Mg3Se8 (R-3) / r2SCAN, from the optical spectrum / ħω_p (Drude) 2.01 eV
SrTl5 (Cmmm), wavelength: 532, thickness: 10 / PBEsol, from the optical spectrum / ħω_p (Drude) 4.71 eV
Mg6AuGa2 (P-6) / r2SCAN, from the optical spectrum / ħω_p (Drude) 5.15 eV
MgBC (P-6m2) / r2SCAN, from the optical spectrum / ħω_p (Drude) 8.34 eV
ThSn4Sb5 (R-3m) / r2SCAN, from the optical spectrum / ħω_p (Drude) 3.07 eV
K2Ag3BH4 (R3) / r2SCAN+rVV10, from the optical spectrum / ħω_p (Drude) 4.78 eV
Ca2NbON2 (P-3m1) / r2SCAN+rVV10, from the optical spectrum / ħω_p (Drude) 3.59 eV
Li2IrPt (P-6m2), wavelength: 633, thickness: 10 / r2SCAN+rVV10, from the optical spectrum / ħω_p (Drude) 6.92 eV